DFT results

Task: estimate the GGA-PBEsol result for the (010) surface plane of MnP-type platinum monogermanide (Pnma) (t_film = 5.5 Å).
Answer: specific surface energy 1.4 J m⁻²

Q: What does MS2 give for a neutral F interstitial in Cu2O (Pn-3m) (24-atom cell)?
A: The computed electronic gap between occupied and empty levels is 0.000 eV.

Q: What does GGA-PBEsol give for a neutral W-site vacancy in tungsten mononitride (P6₃mc) (supercell of 36 atoms)?
A: The average nearest-neighbor outward relaxation at the defect site is 0.048 Å and the maximum host-atom displacement is 0.226 Å.

Q: What does DFT-LDA give for B substituting for C in rock-salt VC (Fm-3m) (1 in 16)?
A: The substitution energy E_sub is 0.2 eV.